Calculated properties

We ran r²SCAN on CoPaGeH (space group P6̄m2) and found that its volume-normalised absorption cross-section of a small spherical particle in water over 400–700 nm is 13 μm²/μm³ and its volume-normalised absorption cross-section of a small spherical particle in water over 700–1350 nm is 2.9 μm²/μm³. We ran r²SCAN on AgCuPd (space group Cmcm) and found that its volume-normalised absorption cross-section of a small spherical particle in water over 400–700 nm is 21 μm²/μm³ and its volume-normalised absorption cross-section of a small spherical particle in water over 700–1350 nm is 5.8 μm²/μm³. When In₃Rh₂Y₂ (space group C2/m) is calculated with r²SCAN, the volume-normalised absorption cross-section of a small spherical particle in water over 400–700 nm is 17 μm²/μm³ and the volume-normalised absorption cross-section of a small spherical particle in water over 700–1350 nm is 7.0 μm²/μm³. We ran r²SCAN on Al₃Sr₂Ge₄ (space group Cmce) and found that its volume-normalised absorption cross-section of a small spherical particle in water over 400–700 nm is 11 μm²/μm³ and its volume-normalised absorption cross-section of a small spherical particle in water over 700–1350 nm is 3.9 μm²/μm³. We ran r²SCAN on Ga₁₂AgMg₃ (space group P4/mmm) and found that its volume-normalised absorption cross-section of a small spherical particle in water over 400–700 nm is 4.3 μm²/μm³ and its volume-normalised absorption cross-section of a small spherical particle in water over 700–1350 nm is 0.83 μm²/μm³. We ran r²SCAN on Rh₅SrP₃ (space group Cmcm) and found that its volume-normalised absorption cross-section of a small spherical particle in water over 400–700 nm is 14 μm²/μm³ and its volume-normalised absorption cross-section of a small spherical particle in water over 700–1350 nm is 4.7 μm²/μm³. When Au₃Ca₂Si (space group Pmm2) is calculated with r²SCAN, the volume-normalised absorption cross-section of a small spherical particle in water over 400–700 nm is 23 μm²/μm³ and the volume-normalised absorption cross-section of a small spherical particle in water over 700–1350 nm is 9.1 μm²/μm³. We ran r²SCAN on PtRhW₂ (space group Cmmm) and found that its volume-normalised absorption cross-section of a small spherical particle in water over 400–700 nm is 8.7 μm²/μm³ and its volume-normalised absorption cross-section of a small spherical particle in water over 700–1350 nm is 3.6 μm²/μm³. We ran r²SCAN on AlTi₃C (space group Cmcm) and found that its volume-normalised absorption cross-section of a small spherical particle in water over 400–700 nm is 15 μm²/μm³ and its volume-normalised absorption cross-section of a small spherical particle in water over 700–1350 nm is 5.6 μm²/μm³. We ran r²SCAN on CuPt₄Y₂Sb₃ (space group P4̄m2) and found that its volume-normalised absorption cross-section of a small spherical particle in water over 400–700 nm is 17 μm²/μm³ and its volume-normalised absorption cross-section of a small spherical particle in water over 700–1350 nm is 7.9 μm²/μm³. When In₃ZnPt₁₂ (space group P4/mmm) is calculated with r²SCAN, the volume-normalised absorption cross-section of a small spherical particle in water over 400–700 nm is 12 μm²/μm³ and the volume-normalised absorption cross-section of a small spherical particle in water over 700–1350 nm is 4.5 μm²/μm³. We ran r²SCAN on Y3Pd2 (space group P4/mbm) and found that its volume-normalised absorption cross-section of a small spherical particle in water over 400–700 nm is 25 μm²/μm³ and its volume-normalised absorption cross-section of a small spherical particle in water over 700–1350 nm is 5.5 μm²/μm³. We ran r²SCAN on AuZr₃P (space group Cmcm) and found that its volume-normalised absorption cross-section of a small spherical particle in water over 400–700 nm is 20 μm²/μm³ and its volume-normalised absorption cross-section of a small spherical particle in water over 700–1350 nm is 4.5 μm²/μm³. We ran r²SCAN on MgTiRh2 (space group Fm-3m) and found that its volume-normalised absorption cross-section of a small spherical particle in water over 400–700 nm is 12 μm²/μm³ and its volume-normalised absorption cross-section of a small spherical particle in water over 700–1350 nm is 5.1 μm²/μm³. We ran r²SCAN on Ga₅Pd₂La₄ (space group P2/m) and found that its volume-normalised absorption cross-section of a small spherical particle in water over 400–700 nm is 20 μm²/μm³ and its volume-normalised absorption cross-section of a small spherical particle in water over 700–1350 nm is 4.9 μm²/μm³. We ran r²SCAN on triiron aluminide (space group I4/mmm) and found that its volume-normalised absorption cross-section of a small spherical particle in water over 400–700 nm is 17 μm²/μm³ and its volume-normalised absorption cross-section of a small spherical particle in water over 700–1350 nm is 6.1 μm²/μm³.